Calculated properties

Compound & Symmetry & System & Functional & Remark & Conduction-band effective mass [m₀] \\
\hline
Sc$_2$O$_2$Se & Immm & - & r2SCAN meta-GGA & - & 1.55 \\
Y$_3$GaO$_6$ (yttrium gallium oxide) & Cmc2$_1$ & biaxial ε$_∥$ = +2%, (001) plane & LMBJ & - & 0.63 \\
Co$_2$ClI$_5$ & Amm2 & - & rev-vdW-DF2 & - & 0.52 \\
C$_3$H$_6$Cl$_6$Si$_3$ & P-1 & - & r2SCAN+D3(BJ) & doubtful & 2.78 \\
CaSbTe$_3$ & R-3 & - & DFT-LDA & - & 0.44 \\
CaAg2S2 & P-3m1 & at 20 GPa & r2SCAN meta-GGA & - & 0.24 \\
C$_{12}$H$_{32}$N$_2$S$_9$ & C2 & - & optB88-vdW & doubtful & 6.29 \\
Ba$_2$La$_2$Cu$_2$Se$_3$S$_3$ & Pm & under biaxial strain of +4.5% in the (001) plane, other dimensions fixed & r2SCAN meta-GGA & - & 0.63 \\